Task: estimate the r2SCAN+rVV10 result for Au ad-cluster of 4 atoms on Rh(111) (unreacted with the surface) (remark: this method missed its lab check; a larger cell may hold a lower, longer shape; the slab's magnetism may be an artefact).
Answer: energy of the heaped or upright form less the flat-lying form 0.67 eV

Task: estimate the rev-vdW-DF2 result for Mo_4 cluster on monolayer MoSe2 (unreacted with the surface) (remark: the same calculation in r2SCAN+rVV10 missed its lab check; rests on an intact structure that is metastable against reacting with the surface).
Answer: energy of the heaped or upright form less the flat-lying form -0.62 eV

Task: estimate the rev-vdW-DF2 result for a 4-atom Mo cluster on bare AlN(10-10) (unreacted with the surface) (remark: the same calculation in r2SCAN+rVV10 missed its lab check; the flat form isn't level).
Answer: energy of the heaped or upright form less the flat-lying form 0.56 eV

Task: estimate the DFT (PBEsol) result for a 2-atom Au cluster on Mo(110) (unreacted with the surface) (remark: the same calculation in r2SCAN+rVV10 missed its lab check; the heaped form may be barely stable, or a saddle).
Answer: energy of the heaped or upright form less the flat-lying form 2.09 eV

Q: What does DFT (PBEsol) give for a 5-atom Au cluster on graphene (unreacted with the surface) (remark: the same calculation in r2SCAN+rVV10 missed its lab check; a larger cell may hold a lower, longer shape; the program warned about an electronic state)?
A: The energy of the heaped or upright form less the flat-lying form is -0.53 eV.

Q: What does RPBE give for a 4-atom Mo cluster on bare TiN(100) (unreacted with the surface) (remark: the same calculation in r2SCAN+rVV10 missed its lab check)?
A: The energy of the heaped or upright form less the flat-lying form is 1.89 eV.

Task: estimate the rev-vdW-DF2 result for a 5-atom Al cluster on hydroxylated α-Al2O3(0001), with 15.3 bridging OH per nm² (unreacted with the surface) (remark: the same calculation in r2SCAN+rVV10 missed its lab check; may include a change of the surface itself; rests on an intact structure that is metastable against reacting with the surface).
Answer: energy of the heaped or upright form less the flat-lying form -1.04 eV

Task: estimate the r2SCAN+rVV10 result for a 5-atom Mo cluster on monolayer MoS2 (unreacted with the surface) (remark: this method missed its lab check; rests on an intact structure that is metastable against reacting with the surface; the flat form isn't level).
Answer: energy of the heaped or upright form less the flat-lying form -1.64 eV

Task: estimate the r2SCAN+rVV10 result for an adsorbed palladium cluster of 3 atoms on clean monoclinic HfO2(-111) (unreacted with the surface) (remark: this method missed its lab check).
Answer: energy of the heaped or upright form less the flat-lying form 0.41 eV

Q: What does RPBE give for an adsorbed iridium cluster of 2 atoms on clean RuAl(110) (unreacted with the surface) (remark: the same calculation in r2SCAN+rVV10 missed its lab check)?
A: The energy of the heaped or upright form less the flat-lying form is 2.79 eV.

Q: What does DFT (PBEsol) give for a 4-atom Mo cluster on bare MgO(100) (unreacted with the surface) (remark: the same calculation in r2SCAN+rVV10 missed its lab check; the heaped form may be barely stable, or a saddle)?
A: The energy of the heaped or upright form less the flat-lying form is 0.79 eV.

Q: What does DFT (PBEsol) give for an adsorbed ruthenium cluster of 2 atoms on clean ZrN(100) (unreacted with the surface) (remark: the same calculation in r2SCAN+rVV10 missed its lab check)?
A: The energy of the heaped or upright form less the flat-lying form is 2.50 eV.

Q: What does HSE06+D3(BJ)//r2SCAN+rVV10 give for 4-atom Mo cluster supported on α-cristobalite SiO2(101) with a single-silanol density of 4.9 nm⁻² (unreacted with the surface) (remark: the same calculation in r2SCAN+rVV10 missed its lab check; may include a change of the surface itself; rests on an intact structure that is metastable against reacting with the surface; the flat form isn't level)?
A: The energy of the heaped or upright form less the flat-lying form is 0.57 eV.

Q: What does r2SCAN+rVV10 give for a 5-atom Ir cluster on monolayer h-BN (unreacted with the surface) (remark: this method missed its lab check; the flat form isn't level)?
A: The energy of the heaped or upright form less the flat-lying form is -1.06 eV.

Q: What does r2SCAN+rVV10 give for Co_4 cluster on monolayer WSe2 (unreacted with the surface) (remark: this method missed its lab check; rests on an intact structure that is metastable against reacting with the surface; the flat form isn't level)?
A: The energy of the heaped or upright form less the flat-lying form is -0.42 eV.

Q: What does r2SCAN+rVV10 give for Pt ad-cluster of 2 atoms on W(110) (unreacted with the surface) (remark: this method missed its lab check)?
A: The energy of the heaped or upright form less the flat-lying form is 4.00 eV.

Task: estimate the r2SCAN+rVV10 result for a 4-atom Ir cluster on monolayer 1T-PtSe2 (unreacted with the surface) (remark: this method missed its lab check; a much lower form may have been missed; rests on an intact structure that is metastable against reacting with the surface; the program warned about an electronic state).
Answer: energy of the heaped or upright form less the flat-lying form -0.89 eV

Q: What does DFT (PBEsol) give for Mo ad-cluster of 5 atoms on Al(111) (unreacted with the surface) (remark: the same calculation in r2SCAN+rVV10 missed its lab check; rests on an intact structure that is metastable against reacting with the surface)?
A: The energy of the heaped or upright form less the flat-lying form is 0.02 eV.

Task: estimate the rev-vdW-DF2 result for an adsorbed copper cluster of 6 atoms on clean monoclinic ZrO2(-111) (unreacted with the surface) (remark: the same calculation in r2SCAN+rVV10 missed its lab check).
Answer: energy of the heaped or upright form less the flat-lying form 0.39 eV

Q: What does r2SCAN+rVV10 give for Ag_2 cluster on monolayer WS2 (unreacted with the surface) (remark: this method missed its lab check)?
A: The energy of the heaped or upright form less the flat-lying form is 0.03 eV.

Q: What does r2SCAN+rVV10 give for W_3 supported on CH3-passivated Si(111), every top-layer Si atom capped by a single CH3 (unreacted with the surface) (remark: this method missed its lab check; may include a change of the surface itself; rests on an intact structure that is metastable against reacting with the surface; the flat form isn't level)?
A: The energy of the heaped or upright form less the flat-lying form is 0.05 eV.

Q: What does r2SCAN+rVV10 give for an adsorbed cobalt cluster of 5 atoms on clean GaN(10-10) (unreacted with the surface) (remark: this method missed its lab check; its magnetic state differs between methods)?
A: The energy of the heaped or upright form less the flat-lying form is 0.44 eV.

Q: What does DFT (PBEsol) give for a 5-atom Cu cluster on bare GaAs(110) (unreacted with the surface) (remark: the same calculation in r2SCAN+rVV10 missed its lab check; may include a change of the surface itself; an atom lies within the surface; the flat form isn't level)?
A: The energy of the heaped or upright form less the flat-lying form is -0.35 eV.

Q: What does DFT (PBEsol) give for Ru_4 on ML 1T-HfS2 (unreacted with the surface) (remark: the same calculation in r2SCAN+rVV10 missed its lab check; rests on an intact structure that is metastable against reacting with the surface; the flat form isn't level)?
A: The energy of the heaped or upright form less the flat-lying form is 2.79 eV.

Task: estimate the RPBE result for a 4-atom Ni cluster on bare θ-TaN(0001), ending in Ta (unreacted with the surface) (remark: the same calculation in r2SCAN+rVV10 missed its lab check).
Answer: energy of the heaped or upright form less the flat-lying form 1.73 eV

Task: estimate the RPBE result for an adsorbed cobalt cluster of 5 atoms on clean RuO2(110) (unreacted with the surface) (remark: the same calculation in r2SCAN+rVV10 missed its lab check; the slab's magnetism may be an artefact).
Answer: energy of the heaped or upright form less the flat-lying form -0.53 eV

Task: estimate the DFT (PBEsol) result for an adsorbed platinum cluster of 4 atoms on clean TaC(100) (unreacted with the surface) (remark: the same calculation in r2SCAN+rVV10 missed its lab check).
Answer: energy of the heaped or upright form less the flat-lying form 0.13 eV

Task: estimate the rev-vdW-DF2 result for a 4-atom Pt cluster on bare β-Si3N4(0001) (unreacted with the surface) (remark: the same calculation in r2SCAN+rVV10 missed its lab check; the surface is metastable, as it has a lower form).
Answer: energy of the heaped or upright form less the flat-lying form 0.63 eV

Q: What does DFT (PBEsol) give for Ru_3/ZnO(10-10) (wurtzite, bare surface) (unreacted with the surface) (remark: the same calculation in r2SCAN+rVV10 missed its lab check; the flat form isn't level)?
A: The energy of the heaped or upright form less the flat-lying form is 0.77 eV.

Q: What does RPBE give for Ti ad-cluster of 6 atoms on Ir(111) (unreacted with the surface) (remark: the same calculation in r2SCAN+rVV10 missed its lab check; a larger cell may hold a lower, longer shape)?
A: The energy of the heaped or upright form less the flat-lying form is 1.94 eV.

Task: estimate the DFT (PBEsol) result for Rh ad-cluster of 5 atoms on Cu(100) (unreacted with the surface) (remark: the same calculation in r2SCAN+rVV10 missed its lab check).
Answer: energy of the heaped or upright form less the flat-lying form 0.56 eV

Q: What does DFT (PBEsol) give for a 3-atom Pt cluster on bare WC(0001), ending in W (unreacted with the surface) (remark: the same calculation in r2SCAN+rVV10 missed its lab check)?
A: The energy of the heaped or upright form less the flat-lying form is 2.55 eV.